DFT results

crystal & space group & case & theory & remark & result \\
\hline
monoclinic Au$_{3}$CuO$_{8}$Rb$_{4}$ & Cm & at 2 GPa & GGA-PBEsol & doubtful & hole effective mass (harmonic mean over directions) 2.219 m_e \\
beta-lead(II) oxide & Pbcm & +1.6% uniaxial strain along [001] & rev-vdW-DF2 & doubtful & hole effective mass (harmonic mean over directions) 2.026 m_e \\
orthorhombic Hf$_{2}$O$_{8}$SiZr & Cmm2 & - & r2SCAN meta-GGA & - & hole effective mass (harmonic mean over directions) 2.177 m_e \\
tetragonal BGaN$_{2}$ & P$\bar{4}$m2 & +2% uniaxial strain along [110], other dimensions held & SCAN+rVV10 & doubtful: the result may have an error that comes from the set-up or the analysis & hole effective mass (harmonic mean over directions) 0.539 m_e \\
1T-tin diselenide & - & +0.75% biaxial strain in the (10-10) plane & DFT-LDA & doubtful & hole effective mass (harmonic mean over directions) 0.421 m_e \\
monoclinic C$_{4}$H$_{9}$N$_{5}$ & C2/c & -1.5% biaxial strain in the (001) plane & SG4 & doubtful & hole effective mass (harmonic mean over directions) 3.394 m_e \\
KMg4PAs2 & P4/mmm & at 1 GPa & GLLB-SC & - & hole effective mass (harmonic mean over directions) 0.684 m_e \\
orthorhombic chlorine & Cmce & +0.75% uniaxial strain along [100] & rev-vdW-DF2 & - & hole effective mass (harmonic mean over directions) 3.515 m_e; energy relative to the unstrained structure -0.015 meV atom⁻¹; uniaxial stress (tension positive) 0.114 GPa \\
monoclinic C$_{10}$H$_{8}$N$_{2}$ & P2$_{1}$/c & at 1.5 GPa & PBEsol+D3(BJ) & doubtful & hole effective mass (harmonic mean over directions) 3.416 m_e \\
Mg3Cd2HgSe6 & P3m1 & - & GGA-PBEsol & - & hole effective mass (harmonic mean over directions) 0.296 m_e \\
Na2ScCoO4 & P2/m & - & r2SCAN meta-GGA & - & hole effective mass (harmonic mean over directions) 2.977 m_e \\
orthorhombic Sb2Se3 & Pnma & +3% shear strain between [001] and [010] & rev-vdW-DF2 & - & hole effective mass (harmonic mean over directions) 0.447 m_e; energy relative to the unstrained structure 1.797 meV atom⁻¹; stress in shear 0.692 GPa \\
tetragonal MgN$_{4}$Sc$_{2}$Si & I$\bar{4}$2m & on the lattice of MgGa2SiN4 & r2SCAN meta-GGA & - & hole effective mass (harmonic mean over directions) 2.378 m_e; Voigt–Reuss–Hill shear modulus 27.28 GPa; VRH-averaged elastic modulus E 78.87 GPa; C$_{11}$ 317.1 GPa; C$_{12}$ 239.0 GPa \\
monoclinic C$_{6}$H$_{8}$N$_{2}$O$_{2}$ & P2$_{1}$/c & -1.2% biaxial strain in the (001) plane & optB88-vdW & - & hole effective mass (harmonic mean over directions) 2.996 m_e \\
YBO2Se & Cmc21 & - & AM05 & doubtful & hole effective mass (harmonic mean over directions) 0.701 m_e \\
Mg2STe & I-42d & - & DFT-LDA & doubtful & hole effective mass (harmonic mean over directions) 0.729 m_e \\
rhombohedral Al$_{4}$P$_{4}$SZn & R3m & - & rev-vdW-DF2 & - & hole effective mass (harmonic mean over directions) 0.447 m_e \\
tetragonal GeHf$_{2}$O$_{8}$Si & I$\bar{4}$ & +1.5% biaxial strain in the (001) plane, other dimensions held & SCAN & doubtful & hole effective mass (harmonic mean over directions) 1.534 m_e \\
C20H12As4S4 & C2/c & - & vdW-DF2 & doubtful & hole effective mass (harmonic mean over directions) 3.799 m_e \\
monoclinic dibarium trisilicate & P2$_{1}$ & - & HSEsol+SOC & doubtful & hole effective mass (harmonic mean over directions) 4.922 m_e \\
trigonal Ca$_{2}$H$_{2}$O$_{3}$ & P$\bar{3}$m1 & +0.8% uniaxial strain along [11-20] & GLLB-SC & doubtful & hole effective mass (harmonic mean over directions) 1.966 m_e \\
monoclinic C$_{5}$H$_{10}$N$_{2}$S$_{2}$ & C2/c & - & rVV10 & - & hole effective mass (harmonic mean over directions) 3.041 m_e \\
monoclinic C$_{4}$H$_{10}$N$_{2}$O$_{4}$ & P2$_{1}$/c & - & r2SCAN meta-GGA & doubtful & hole effective mass (harmonic mean over directions) 3.137 m_e \\
In4AsP3S8Se8 & C2 & - & GGA-PBEsol & - & hole effective mass (harmonic mean over directions) 0.664 m_e \\
CoSb2-type iridium pernitride & - & +1% uniaxial strain along [010] & MS1 & - & hole effective mass (harmonic mean over directions) 0.392 m_e \\
tetragonal AsBaCdF & P4/nmm & +1.5% uniaxial strain along [001] & GGA-PBEsol & - & hole effective mass (harmonic mean over directions) 0.340 m_e; energy relative to the unstrained structure 0.674 meV atom⁻¹; uniaxial stress (tension positive) 0.657 GPa \\
Cd2SnSiP4 & I-4 & - & GGA-PBEsol & - & hole effective mass (harmonic mean over directions) 0.295 m_e \\
orthorhombic BaHfS$_{4}$Sr & Cmmm & +0.5% biaxial strain in the (001) plane & HSE06 hybrid DFT & doubtful & hole effective mass (harmonic mean over directions) 0.828 m_e \\
monoclinic GaLiSTe & Cc & - & r2SCAN meta-GGA & doubtful & hole effective mass (harmonic mean over directions) 0.769 m_e \\
tetragonal FeHf$_{2}$PtSb$_{2}$ & I$\bar{4}$2d & +2.4% biaxial strain in the (001) plane & r2SCAN meta-GGA & - & hole effective mass (harmonic mean over directions) 0.379 m_e; energy relative to the unstrained structure 19.33 meV atom⁻¹; average in-plane stress (σ$_{xx}$ + σ$_{yy}$)/2 (tensile > 0) 6.275 GPa \\
rhombohedral Pb$_{7}$SSe$_{4}$Te$_{2}$ & R$\bar{3}$m & +0.8% uniaxial strain along [11-20] & r2SCAN meta-GGA & doubtful & hole effective mass (harmonic mean over directions) 0.140 m_e \\
monoclinic C$_{8}$H$_{7}$NSe$_{2}$ & P2$_{1}$ & - & rVV10 & doubtful & hole effective mass (harmonic mean over directions) 4.158 m_e \\